Calculated properties

Formula; Space group; System; Functional; Remark; Result
Mo(110) with one threefold-site O atom per two top-layer Mo atoms (2×1 periodicity); -; "C atom (in C4H10Ga; bonded to 3 H and C; one of 2 alike) of reacted GaEt3 (split into C4H10Ga (on O) and C2H5 (on Mo)), θ = 0.89 nm⁻²"; PBEsol ΔSCF on r2SCAN+rVV10 geometries; "its lab check passed, but had no case like this; other products may be lower; the hole is probably overscreened in this small cell"; BE(C 1s) relative to the Fermi edge with single-line experimental calibration 284.87 eV
a-InGaZnO4 (cooling rate 3 K/ps); -; "O atom (bonded to 1 In, 2 Ga and 1 Zn; 3.28 Å from the defect) at interstitial H (charge -1; as H on metal; nearest metals Zn at 1.6 Å, Ga at 2.0 Å, Zn at 2.2 Å, Zn at 2.8 Å and Ga at 2.9 Å)"; LAK on r2SCAN geometries; "such values missed their lab check; a learned potential made the glass; usually not the lowest form at this charge"; ¹⁷O QCC (C_Q) -3.42 MHz
oxygen vacancy near the HfO2/Si(001) interface; -; depth 2.7 Å in a-HfO2 from interface 1, top Si(001) face/HfO2, site bound to 3 Hf; r²SCAN; "one site in one model; a nearby site is lower; a lower state of another sort isn't counted; not converged with the cell's size; a lower structure may be missing; the same calculation in HSE06 missed its lab check"; disproportionation energy U_eff for 2 D^q → D^(q+1) + D^(q−1), q = +1 -0.26 eV
reaction dmbd* → CH3C(CH2)C(CH2)CH2* + H* on Al-terminated RuAl(100); -; dmbd: 2,3-dimethylbutadiene; rev-vdW-DF2; not checked against measurements; energy change of the surface reaction, each species adsorbed on its own 0.31 eV
reaction AlCpCl2* → AlCl2* + (Cp)* on Al-terminated Al3Ta(110); -; -; optB88-vdW//rev-vdW-DF2; "the same calculation in rev-vdW-DF2 missed its lab check; the saddle has no imaginary mode on a rigid slab"; "transition-state energy relative to the adsorbed reactant 0.61 eV; ETS − E(gas-phase reactant) -1.84 eV"
Zn grown pseudomorphically on Ag(100); -; -; RPBE; the same calculation in r2SCAN+rVV10 missed its lab check on wetting; "formation energy per atom of monolayer 1 relative to the unstrained bulk metal (negative = wetting) 0.05 eV; film growth energy per atom for monolayer 2, referenced to the relaxed bulk metal -0.02 eV; film growth energy per atom for monolayer 3, referenced to the relaxed bulk metal 0.03 eV; difference in surface energy between the 1 ML-covered and clean substrate, film atoms referenced to the bulk metal 0.10 J m⁻²; first-layer binding energy per atom with respect to isolated gas-phase atoms (positive if bound) 0.69 eV; energy per film atom to move the first monolayer from on top of the substrate to just below its top layer -0.18 eV"
oxygen interstitial (O_i) in a-In-Ga-Zn-O with In:Ga:Zn = 2:3:1; -; -; DD-PBE0; "a learned potential made the glass; not checked against measurements, and a related check on crystals missed"; "standard deviation among sites of the thermodynamic charge transition level (0/-2) 0.24 eV; site-to-site spread (1σ) in the (0/-2) defect level position above Ev 0.25 eV"
two-atom system of uncharged Cl and Au in free space; -; collision treated classically, repulsive wall only, lowest state found, as a function of relative translational energy; scalar-relativistic LDA; not checked against measurements; "transport cross-section σtr at E = 100 eV 4.10 Å²; transport cross-section σtr at E = 300 eV 2.62 Å²; transport cross-section σtr at E = 1000 eV 1.45 Å²; transport cross-section σtr at E = 3000 eV 0.745 Å²"
SiO2 on Si(111); -; Si dangling bond (backed by three Si, a centre of the Pb family) near the interface, 0.9 Å into the Si from interface 2, Fermi level at the VBM of Si, against H2 molecules; r²SCAN; "one site in one model; not checked against measurements"; "formation energy starting from the H-saturated site, charge state q = +1 1.29 eV; formation energy starting from the H-saturated site, charge state q = 0 1.14 eV; formation energy starting from the H-saturated site, charge state q = -1 1.82 eV"
α-cristobalite SiO2(101) with 4.9 single silanols per nm²; -; reaction O-H* + Zr(NMe2)4 → O-Zr(NMe2)3* + HNMe2 (first ligand exchange), 1.63 nm² cell; r2SCAN+rVV10; not checked against measurements; "adsorption energy before reaction (negative if bound) -1.12 eV; net reaction energy including product desorption, from separated reactants to separated products -1.69 eV; ΔE_rxn from the separated reactants to the separated products, at the most favourable site found -1.90 eV; reaction energy to the adsorbed product state, referenced to the separated reactants, before desorption -2.63 eV; energy cost of desorbing the gaseous product from the surface 0.94 eV"
gas-phase DEA channel Fe(CO)4(NH3) + e⁻ → Fe(CO)3(NH3)⁻ + CO; -; -; r2SCAN-D4//ωB97X-D3(BJ); "not checked against measurements; the double hybrid and the other functionals disagree"; thermodynamic threshold (T = 0 K) 0.47 eV
LuSi; Cmcm; lutetium-on-silicon-site plus silicon monovacancy pair; RPBE; the same calculation in r2SCAN missed its lab check on diffusion in compounds; E_f,eff (300 °C, stoichiometric composition) 4.79 eV
a-Al2O3 slab with 7.2 surface OH per nm²; -; "reaction O-H* + AlMe2(OiPr) → O-AlMe2* + iPrOH (AlMe2(OiPr) = isopropoxodimethylaluminium) at a full inhibitor layer of acetic acid (bound by AcOH + OH* → C2H3O2* + H2O; 5.4 per nm²), less one molecule per cell,, in-plane cell area 1.11 nm², pressure of the gas 10 Pa"; transition-state theory on HSE06-D3(BJ)//r2SCAN+rVV10; "not checked against measurements; one patch of a glass that a learned potential made; the reference layer relaxed to a lower form; the slab has a lower form; with estimated vibrations"; "log10 of the site-normalized net reaction rate in s⁻¹ at 150 °C, with competing channels neglected -7.0; log10 of the site-normalized net reaction rate in s⁻¹ at 250 °C, with competing channels neglected -5.2; log10 of the site-normalized net reaction rate in s⁻¹ at 350 °C, with competing channels neglected -5.0"
gaseous NHF⁺; -; singlet, cation of: fluorohydridonitrogen; ωB97X-D3(BJ); a ground state's spin is unsure; zero-point energy 0.366 eV
gas-phase dissociation AlCl(NMe3)⁺ → AlCl⁺ + NMe3; -; -; ωB97M-V//ωB97X-D3(BJ); not checked against measurements; energy change on dissociation at 0 K 2.91 eV
gas-phase dissociative ionization e⁻ + Ru(Me-amd)2(CO)2 → Ru(Me-amd)(CO)2 + Me-amd⁺ (rearranged) + 2 e⁻; -; Me-amd: N,N'-dimethylacetamidinato; B2GP-PLYP-D3(BJ)//ωB97X-D3(BJ); not checked against measurements; thermodynamic threshold (T = 0 K) 11.40 eV
TaF5 adsorbate on the clean (111) surface of copper; -; 1.14 intact molecules per nm²; vdW-DF2; -; shortest Ta_ads–Cu_surf bond distance 3.33 Å
reaction N(CH3)2* + NH3* → HN(CH3)2* + NH2* on Mo/N-terminated β-Mo2N(001); -; -; harmonic transition-state theory on rev-vdW-DF2; "this method missed its lab check on barriers; the program warned about an electronic state"; "log10 of the forward rate constant in s⁻¹ at 200 °C, per site at unit coverages 11.6; log10 of the forward rate constant in s⁻¹ at 300 °C, per site at unit coverages 11.7; log10 of the forward rate constant in s⁻¹ at 400 °C, per site at unit coverages 11.7"
the gas-phase reaction AlH2(OMe) → AlH2 + OMe; -; -; a collision-limit estimate on CCSD(T)//PBE0-D3(BJ); not checked against measurements; "upper limit of log10 k∞ (k∞ in s⁻¹) at 200 °C -35.8; upper limit of log10 k∞ (k∞ in s⁻¹) at 300 °C -26.5; upper limit of log10 k∞ (k∞ in s⁻¹) at 400 °C -19.9"
free-standing (111) slab of polar orthorhombic (Pca21) ZrO2 with 5 cation layers; -; polar axis along c, under +1.5% biaxial strain, 1 OH⁻ adsorbed on the positive surface and 1 H⁺ on the negative surface per 47 Å² cell; one-shot HSE06 on r2SCAN+rVV10 orbitals and geometries; "not checked against measurements; sensitive to the arrangement of H; the k-mesh can miss a band edge"; "E_vac − E_CBM(bulk) at the positive polar face 2.05 eV; electron affinity (EA) based on the bulk conduction band edge, on the face with negative polarisation charge 1.53 eV"
the reaction SiH3* → SiH2* + H* on Si-terminated tetragonal MoSi2(112); -; -; rev-vdW-DF2; not checked against measurements; energy change of the surface reaction, each species adsorbed on its own -0.35 eV
step *Ru(acac)3 + *O → *Ru(CH3C(O)CHC(CH2)O)(acac)2 + *OH on the (10-15) facet of ruthenium; -; acac: acetylacetonate; harmonic transition-state theory on RPBE//rev-vdW-DF2; -; "log10 of the forward rate constant in s⁻¹ at 200 °C, per site at unit coverages -6.9; log10 of the forward rate constant in s⁻¹ at 300 °C, per site at unit coverages -3.7; log10 of the forward rate constant in s⁻¹ at 400 °C, per site at unit coverages -1.5; 300 °C reverse rate constant per site at unit coverages, log10(k/s⁻¹) -2.8"
the gas-phase dissociative electron attachment e⁻ + TMDSO → CH3SiH(O)CH3⁻ + SiHMe2; -; parent molecule: 1,1,3,3-tetramethyldisiloxane; B2GP-PLYP-D3(BJ)//ωB97X-D3(BJ); not checked against measurements; thermodynamic threshold (T = 0 K) 2.75 eV
dissociation of an isolated PtOCl molecule into PtO and Cl⁻ upon capture of a free electron; -; -; PBE0-D3(BJ)//ωB97X-D3(BJ); "not checked against measurements; a ground state's spin is unsure"; thermodynamic threshold (T = 0 K) -0.14 eV
reaction C6H6* → cyclo[CCHCHCHCHCH]* + H* on Ru/Si-terminated CsCl-type RuSi(110); -; -; rev-vdW-DF2; "this method missed its lab check; the barrier may be too low, as DFT didn't follow the whole path"; "transition-state energy relative to the adsorbed reactant 1.12 eV; ETS − E(gas-phase reactant) 0.38 eV"
gas-phase dissociative ionization e⁻ + FeCp(SiH3)(CO) → FeCp(SiH3) + CO⁺ + 2 e⁻; -; -; ωB97M-V//ωB97X-D3(BJ); not checked against measurements; thermodynamic threshold (T = 0 K) 15.04 eV
gas-phase reaction Ga(OtBu) → Ga(OH) + Me2C=CH2; -; -; transition-state theory on CCSD(T)//PBE0-D3(BJ); not checked against measurements; "log10 k∞ (s⁻¹) at 200 °C -15.6; log10 k∞ (s⁻¹) at 300 °C -10.5; log10 k∞ (s⁻¹) at 400 °C -6.9"
(001) SrTiO3/SrHfO3 perovskite SL; -; 1 and 1 cation planes in turn, stress-free, space group Pc, pseudocubic axes a ≤ b; r2SCAN+rVV10; "not checked against measurements; its symmetry isn't settled; omits the quantum motion that keeps real SrTiO3 non-polar"; "mean Ti polar displacement along the a axis 0.097 Å; average Ti polar off-centering along b 0.097 Å; site-averaged Ti polar displacement δc 0.005 Å"
near-interfacial oxygen vacancy in the Al2O3/Al0.25Ga0.75N(0001) system; -; amorphous Al2O3 on Al0.25Ga0.75N(000-1) (N face), interface no. 2, 1.1 Å from the interface into the Al2O3; TASK; "one site in one model; shallow levels aren't counted; a nearby site is lower; a lower state of another sort isn't counted; the defect moves or rebonds away from this site; a lower structure may be missing"; "equilibrium charge state with EF = E_VBM of Al0.25Ga0.75N 2 e; q (EF at Al0.25Ga0.75N CBM) -1 e"
CNH2* dissociation into CNH* and H* on the Si-terminated C49-TiSi2(021) surface (a < c < b); -; -; rev-vdW-DF2; this method missed its lab check; transition-state energy relative to the adsorbed reactant 1.04 eV
Si-doped monoclinic HfO2 (P21/c) with 6.25% of cation sites substituted; -; coherent with the (001) plane of the polar phase at +2% biaxial strain, in its own most stable orientation, one SQS supercell (Hf30Si2O64); r2SCAN+rVV10; -; "effective number of nearest neighbors of Si 4.4; average bond length lav of Si 1.723 Å; effective number of nearest neighbors of Hf 6.5; average bond length lav of Hf 2.116 Å; effective number of nearest neighbors of O 3.1; average bond length lav of O 2.073 Å"
3R-MoS2; R3m; interstitial Ni; DD-RSH-CAM; "a lower state may be missing; less sure for a partly filled d or f shell; a charge may not be stable; this method missed its lab check"; "(2+/+) CTL above the VBM 0.89 eV; (2+/+) CTL below the CBM 0.49 eV; (+/0) CTL above the VBM 1.08 eV; (+/0) CTL below the CBM 0.30 eV"